Computed values

r2SCAN run on orthorhombic CuPt₂Zr [Pmmn, No. 59] finished: top edge of the filled d states = -0.50 eV